Computed values

Within LDA (VWN), hexagonal Cu1 P1 Sr1 [P$\bar{6}$m2] is found to have a density of states N(E) averaged over approximately E$_{F}$ ± 0.4 eV of 0.251 states/eV per atom. The point defect Cd$_{Cu}$ in theta-Al$_{2}$Cu [I4/mcm] (dopant: Cd, 25%) was studied in hybrid DFT (HSE06), where its density of states N(E) averaged over approximately E$_{F}$ ± 0.4 eV equals 0.268 states/eV per atom.